Simulation summary

We ran r2SCAN, against HSE06's band edges on the oxygen vacancy in orthorhombic SrSnO3 in Pnma and found that its position of the defect's donor level below E_CBM is 0.79 eV and its deepest defect transition level, from the nearer of the VBM and CBM is 0.99 eV.